Computed values

- ordered Hf0.25Ti0.75Si (space group Pm, No. 6), +1.2% [001] uniaxial strain: PBEsol volume 15 Å³ per atom
- TiO2 (space group Fd-3m): RPBE bulk modulus 88 GPa; vs observed: TiO2 (phase not stated): bulk modulus 203 GPa (isothermal, Birch-Murnaghan fit with K' fixed at 4.0, static compression X-ray diffraction)
- ordered KCl0.5Br0.5 (space group R-3m, No. 166), [11-20] axis strained by +3%, remaining dimensions unchanged: PBE mean distance to the nearest neighbour 3.232 Å, shortest distance from Br to its first shell of neighbours 3.316 Å, longest distance from Br to its first shell of neighbours 3.356 Å
- Ba1 C1 Ge1 O1 (space group P3m1, No. 156): PBE density of states within about 0.2 eV of the Fermi level 0.878 states/eV per atom, mean Fermi velocity 2.307 10⁵ m/s
- bismuth iron aluminum oxide Bi2FeAlO6 (space group R3, No. 146), +3% [0001] uniaxial strain: PW91 (remark: doubtful) electron effective mass 9.10 electron masses
- Mo3ReS5Se3 (space group P3m1), +1.6% biaxial strain in the (0001) plane: PBE+D3(BJ) magnetic moment 0.0 μB per atom
- S4 Se3 Te1 W4 (space group Pm, No. 6): GFN1-xTB (tight binding) (remark: doubtful: it relaxed to a cell whose proportions differ from the given one's by over 8%) calculated band gap 1.1 eV
- WNb3 (space group P4/mmm), -0.8% biaxial strain in the (100) plane: PBEsol lowest optical phonon at the zone centre (negative if imaginary) 148.7 cm⁻¹
- hafnium titanium nitride HfTi2N3 (space group C2/m, No. 12), Immm ordered phase: PBE density of states within about 0.4 eV of the Fermi level 0.417 states/eV per atom
- VSnSe4, sheet, +1.6% biaxial strain in its plane: PBE work function 5.5 eV
- C6 Nb3 Si2 Zr1 (space group P3m1, No. 156): r2SCAN lattice constant a 3.310 Å, lattice constant c 16.79 Å, density 5.193 g/cm³, mean distance to the nearest neighbour 2.001 Å
- fluorite-type cobalt disilicide, (001) in-plane biaxial strain of +0.8%: r2SCAN density of states within about 0.2 eV of the Fermi level 0.323 states/eV per atom, mean Fermi velocity 7.896 10⁵ m/s
- Mg2Cd3Hg3Se8 (space group P222): r2SCAN electron effective mass 0.09 electron masses
- Mg10ZnPb intermetallic (space group P-62m, No. 189): SevenNet-0 (machine-learned potential) volume 23 Å³ per atom
- ilmenite-type MnNiO3, -2.4% biaxial (11-20) strain at constant perpendicular cell length: MACE-MPA-0+D3(BJ) (machine-learned potential) energy relative to the unstrained cell 17.93 meV/atom, mean in-plane stress, positive in tension -12.87 GPa
- molybdenum ruthenium phosphide Mo3Ru3P2 (space group Pm, No. 6): PET-OMat-S (machine-learned potential) formation energy -0.2 eV per atom
- ZrTaTi2Si4 (space group Pmmm), -2.4% biaxial strain in the (100) plane: PBEsol longest distance from Zr to its first shell of neighbours 2.877 Å, strain normal to the (100) plane 2.481 %
- zirconium platinum sulfide Zr3PtS8 (space group R-3m, No. 166): PBE hole mass (harmonic mean over directions) 0.674 m_e
- potassium indium gold sulfide K6InAuS4 (space group R-3, No. 148): PET-OMat-S (machine-learned potential) lowest optical phonon at the zone centre (negative if imaginary) -79.47 cm⁻¹
- ordered W0.5Mo0.5O3 (space group Pmm2, No. 25), +0.75% [001] uniaxial strain: LDA energy relative to the unstrained cell 0.572 meV/atom, uniaxial stress, positive in tension 1.702 GPa
- RuCu2 intermetallic (space group Fm-3m, No. 225): PBE (remark: doubtful) density of states within about 0.2 eV of the Fermi level 0.655 states/eV per atom, mean Fermi velocity 2.452 10⁵ m/s, spin polarisation near the Fermi level -40.23 %
- CuAl2 (space group I4/mmm): r2SCAN density 4.591 g/cm³, mean distance to the nearest neighbour 2.602 Å, lattice constant a 2.769 Å, lattice constant c 11.09 Å, mean distance from the Cu site to its 14 nearest neighbours 2.825 Å; vs observed: a = 4.04, c = 5.8 Å (θ', metastable precipitate in Al matrix); CuAl2 (θ, I4/mcm): density 4.36 g/cm³
- copper indium tungsten oxide CuInW2O8 (space group P2, No. 3): PBE+U calculated smallest direct gap 1.083 eV
- RuCo2Cu (space group Imm2), -4.5% uniaxial strain along [010]: LDA calculated band gap 0.0 eV
- germanium monosulfide (GeS) (space group Fm-3m, No. 225): r2SCAN+rVV10 elastic Debye temperature 428.0 K
- Pd3HgCd3Sn (space group Pm), +2% biaxial strain in the (100) plane: PBE density of states within about 0.2 eV of the Fermi level 0.337 states/eV per atom, mean in-plane stress, positive in tension 2.815 GPa
- ScIn2AlO6 (space group R3), +1.2% biaxial strain in the (0001) plane: MACE-MPA-0+D3(BJ) (machine-learned potential) volume 12 Å³ per atom
- Ge2BiGaTe5 (space group P3m1): rev-vdW-DF2 formation energy -0.1 eV per atom
- InAlPAs (space group Pmm2), at 0.5 GPa: GW (G₀W₀@PBE) calculated band gap 1.5 eV
- carbon (C), sheet, +1.5% in-plane uniaxial strain perpendicular to the shortest lattice vector: PBEsol electron affinity 4.4 eV
- ordered In0.5Ga0.5Se (space group P-3m1, No. 164), +2.4% biaxial (0001) strain at constant perpendicular cell length: PBE+D3(BJ) (remark: doubtful: the gap is so narrow that the bands may be crossed or inverted) calculated band gap 0.1 eV
- C1 N2 Nb1 W2 (space group P-6m2, No. 187): PET-OMAD-S (machine-learned potential) lowest optical phonon at the zone centre (negative if imaginary) 137.6 cm⁻¹